Simulation summary

We ran r2SCAN-D4//ωB97X-D3(BJ) on the formation of the SbOBr⁺/Br⁻ ion pair in electron collisions with free SbOBr2 molecules (remark: not checked against measurements) and found that its thermochemical threshold energy at 0 K is 7.74 eV.
When the gas-phase ion-pair formation e⁻ + Zr(CF3)(OMe)3 → Zr(OMe)3⁺ + CF3⁻ + e⁻ is calculated with PBE0-D3(BJ)//ωB97X-D3(BJ) (remark: not checked against measurements), the thermochemical threshold energy at 0 K is 7.46 eV.
When the gas-phase dissociative ionization e⁻ + Ti(OMe)3 → Ti(OMe)2⁺ + OCH3 + 2 e⁻ is calculated with ωB97M-V//ωB97X-D3(BJ) (remark: not checked against measurements), the thermochemical threshold energy at 0 K is 10.89 eV.
We ran ωB97M-V//ωB97X-D3(BJ) on the gas-phase ion-pair formation e⁻ + SiH3(tBu) → SiH3⁻ + tBu⁺ + e⁻ (remark: not checked against measurements) and found that its thermochemical threshold energy at 0 K is 8.55 eV.
When the reaction Mn(OH)(CO)3(g) + e⁻ → Mn(OH)(CO)2⁺(g) + CO(g) + 2e⁻ is calculated with B2GP-PLYP-D3(BJ)//ωB97X-D3(BJ) (remark: not checked against measurements), the thermochemical threshold energy at 0 K is 8.59 eV.
When the gas-phase ion-pair formation e⁻ + AlMe(vinyl) → AlMe⁺ + C2H3⁻ + e⁻ is calculated with ωB97M-V//ωB97X-D3(BJ) (remark: not checked against measurements), the thermochemical threshold energy at 0 K is 9.15 eV.
When the gas-phase reaction e + BaH → H⁺ + Ba + 2e is calculated with PBE0-D3(BJ)//ωB97X-D3(BJ) (remark: not checked against measurements), the thermochemical threshold energy at 0 K is 15.77 eV.
We ran ωB97M-V//ωB97X-D3(BJ) on the gas-phase dissociative ionization e⁻ + SiH2Et2 → SiH2Et + C2H5⁺ + 2 e⁻ (remark: not checked against measurements) and found that its thermochemical threshold energy at 0 K is 11.68 eV.
We ran PBE0-D3(BJ)//ωB97X-D3(BJ) on the loss of O⁻ from PtO3 on gas-phase electron attachment to leave neutral PtO2 (remark: not checked against measurements) and found that its thermochemical threshold energy at 0 K is 1.29 eV.
When the gas-phase dissociative electron attachment e⁻ + GeFBr3 → GeBr3 + F⁻ is calculated with CCSD(T)//ωB97X-D3(BJ) (remark: not checked against measurements), the thermochemical threshold energy at 0 K is 1.71 eV.
We ran CCSD(T)//ωB97X-D3(BJ) on the gas-phase electron-impact dissociative ionization SnH3(SH) + e⁻ → SH⁺ + SnH3 + 2e⁻ (remark: not checked against measurements) and found that its thermochemical threshold energy at 0 K is 13.44 eV.
When the gas-phase ion-pair formation e⁻ + Cu(NMe2)2 → Cu(NMe2)⁺ + NMe2⁻ + e⁻ is calculated with r2SCAN-D4//ωB97X-D3(BJ) (remark: not checked against measurements; a structure keeps a stray imaginary mode), the thermochemical threshold energy at 0 K is 9.35 eV.
When the gas-phase dissociative ionization e⁻ + WCl3(NH2) → WCl2(NH2) + Cl⁺ + 2 e⁻ is calculated with B2GP-PLYP-D3(BJ)//ωB97X-D3(BJ) (remark: not checked against measurements), the thermochemical threshold energy at 0 K is 16.72 eV.
We ran ωB97M-V//ωB97X-D3(BJ) on the gas-phase dissociative electron attachment e⁻ + AlI3 → AlI2⁻ + I (remark: not checked against measurements) and found that its thermochemical threshold energy at 0 K is 0.54 eV.
We ran CCSD(T)//ωB97X-D3(BJ) on the gas-phase dissociative electron attachment e⁻ + YCl2(NHMe) → YCl(NHMe) + Cl⁻ (remark: not checked against measurements) and found that its thermochemical threshold energy at 0 K is 1.86 eV.
When the gas-phase electron-impact dissociative ionization e + C2F5Br → CF3CFBr⁺ + F + 2e (parent molecule: bromopentafluoroethane) is calculated with r2SCAN-D4//ωB97X-D3(BJ), the thermochemical threshold energy at 0 K is 13.65 eV.
We ran r2SCAN-D4//ωB97X-D3(BJ) on the gas-phase dissociative ionization e⁻ + Ta(CF3)F4 → Ta(CF3)F3⁺ (rearranged) + F + 2 e⁻ (remark: not checked against measurements) and found that its thermochemical threshold energy at 0 K is 12.79 eV.
When the gas-phase dissociative electron attachment e⁻ + GeMe3(NMe2) → GeMe3⁻ + NMe2 is calculated with PBE0-D3(BJ)//ωB97X-D3(BJ) (remark: not checked against measurements), the thermochemical threshold energy at 0 K is 1.98 eV.
When the gas-phase ion-pair formation e⁻ + TaCl3(NMe2) → TaCl2(NMe2)⁺ + Cl⁻ + e⁻ is calculated with ωB97M-V//ωB97X-D3(BJ) (remark: not checked against measurements), the thermochemical threshold energy at 0 K is 7.53 eV.
When the gas-phase dissociative electron attachment e⁻ + GeH(vinyl) → Ge(vinyl)⁻ + H is calculated with CCSD(T)//ωB97X-D3(BJ) (remark: not checked against measurements), the thermochemical threshold energy at 0 K is 1.88 eV.
We ran CCSD(T)//ωB97X-D3(BJ) on the gas-phase dissociative electron attachment e⁻ + GeMe2(OMe) → GeMe(OMe)⁻ + CH3 (remark: not checked against measurements) and found that its thermochemical threshold energy at 0 K is 1.15 eV.
When the gas-phase dissociative electron attachment e⁻ + SiHClBr2 → SiHBr2⁻ + Cl is calculated with r2SCAN-D4//ωB97X-D3(BJ) (remark: not checked against measurements), the thermochemical threshold energy at 0 K is 2.14 eV.
We ran PBE0-D3(BJ)//ωB97X-D3(BJ) on the gas-phase electron-impact dissociative ionization e + VS2 → VS⁺ + S + 2e (remark: not checked against measurements) and found that its thermochemical threshold energy at 0 K is 11.52 eV.
When the gas-phase dissociative electron attachment e⁻ + HfCpMe → HfCp + CH3⁻ is calculated with r2SCAN-D4//ωB97X-D3(BJ) (remark: not checked against measurements), the thermochemical threshold energy at 0 K is 3.13 eV.